crystal & space group & system & method & result \\
\hline
rhombohedral Cu$_{2}$MgSn$_{3}$S$_{8}$ & R-3m & calculated at 300 K & r2SCAN meta-GGA & grain-interior phonon thermal conductivity parallel to a at 100 nm grain size 1.2 W/mK; lattice thermal conductivity κ$_{L}$ of an individual 100 nm crystallite along the b axis 1.2 W/mK; lattice contribution to the thermal conductivity along c within one grain of size 100 nm 0.98 W/mK \\
tetragonal Ca(AsF$_{6}$)$_{2}$ & P-4m2 & n-type conduction & r2SCAN with spin–orbit coupling & thermopower at 600 K for a doping level of 1e+18 cm⁻³ -562 μV K⁻¹; thermopower at 600 K for a doping level of 1e+19 cm⁻³ -365 μV K⁻¹; thermopower at 600 K for a doping level of 1e+20 cm⁻³ -179 μV K⁻¹; thermopower at 600 K for a doping level of 1e+21 cm⁻³ -49 μV K⁻¹ \\
hexagonal Ba$_{3}$Sc$_{2}$TeO$_{9}$ & P6$_{3}$mc & - & r2SCAN meta-GGA & phonon contribution to the Helmholtz free energy (T = 50 K) 57 meV/atom; phonon contribution to the Helmholtz free energy (T = 100 K) 55 meV/atom; phonon contribution to the Helmholtz free energy (T = 200 K) 42 meV/atom; phonon contribution to the Helmholtz free energy (T = 298 K) 22 meV/atom; phonon contribution to the Helmholtz free energy (T = 600 K) -79 meV/atom; phonon contribution to the Helmholtz free energy (T = 1000 K) -270 meV/atom \\
rhombohedral CrNb$_{3}$(PO$_{4}$)$_{6}$ & R3 & - & r2SCAN+U & Cr RMS displacement per axis at 298 K 0.068 Å; Nb RMS displacement per axis at 298 K 0.064 Å; P RMS displacement per axis at 298 K 0.072 Å; O RMS displacement per axis at 298 K 0.112 Å \\
orthorhombic Y$_{3}$Si$_{4}$ & Cmcm & - & r2SCAN meta-GGA & per cent change in a-axis length for a unit-cell volume change of 1 per cent 0.33; per cent change in b-axis length for a unit-cell volume change of 1 per cent 0.27; relative change in cell parameter c (%) for a relative volume change of 1% 0.40 \\
monoclinic La$_{2}$CrO$_{6}$ & C2/c & - & r2SCAN meta-GGA & phonon contribution to the Helmholtz free energy (T = 50 K) 64 meV/atom; phonon contribution to the Helmholtz free energy (T = 100 K) 62 meV/atom; phonon contribution to the Helmholtz free energy (T = 200 K) 50 meV/atom; phonon contribution to the Helmholtz free energy (T = 298 K) 30 meV/atom; phonon contribution to the Helmholtz free energy (T = 600 K) -67 meV/atom; phonon contribution to the Helmholtz free energy (T = 1000 K) -252 meV/atom \\
DyAsO4 & I41/amd & electrons & HSE06 hybrid DFT & thermopower at 900 K for a doping level of 1e+18 cm⁻³ -534 μV K⁻¹; thermopower at 900 K for a doping level of 1e+19 cm⁻³ -337 μV K⁻¹; thermopower at 900 K for a doping level of 1e+20 cm⁻³ -156 μV K⁻¹ \\
rock-salt ScP & - & n-type conduction & HSE06 with spin–orbit coupling & thermopower at 600 K for a doping level of 1e+18 cm⁻³ -9 μV K⁻¹; thermopower at 600 K for a doping level of 1e+19 cm⁻³ -9 μV K⁻¹; thermopower at 600 K for a doping level of 1e+20 cm⁻³ -10 μV K⁻¹; thermopower at 600 K for a doping level of 1e+21 cm⁻³ -15 μV K⁻¹ \\
tetragonal CdZnTe$_{2}$ & P-4m2 & - & r2SCAN meta-GGA & dE_g/dT due to thermal expansion at 300 K -0.07 meV/K; implicit (lattice dilation) part of the zero-point bandgap correction -12 meV; implicit (lattice dilation) shift of E$_{g}$ at 300 K from its static-lattice value -23 meV \\
monoclinic SrMgP$_{3}$O$_{2}$N$_{5}$ & P2$_{1}$/c & - & r2SCAN meta-GGA & centre of the most intense infrared absorption band 1046 cm^-1; intensity of the strongest IR band 2704 km/mol; total IR intensity 13250 km/mol; ω$_{LO}$,max 1234 cm^-1 \\
rhombohedral RbErO$_{2}$ & R-3m & - & r2SCAN meta-GGA & Rb RMS displacement per axis at 298 K 0.103 Å; Er RMS displacement per axis at 298 K 0.065 Å; O RMS displacement per axis at 298 K 0.079 Å \\
orthorhombic CaBi$_{2}$SnO$_{8}$ & Cmmm & calculated at 300 K & r2SCAN meta-GGA & median mean free path of heat-carrying phonons 54 nm; median group velocity v$_{g}$ of the heat carriers 3.0 km/s; median τ of heat-carrying phonons 17 ps \\